Computed values

* Ti<sub>2</sub>Ni<sub>2</sub>InBi (I-42d): DFT-r2SCAN (remark: doubtful) mean electron mass 0.82 m_e
* Cd<sub>2</sub>SnO<sub>4</sub> (C2/m): r²SCAN+D3(BJ)-ATM mean electron mass 0.20 m_e; vs measured: Cd2SnO4 (phase not stated): electron mass 0.39 m_e (film, 7e+20 carriers per cm³, 298 K, degenerate n-type, sputtered, from imaginary permittivity, optical Drude analysis)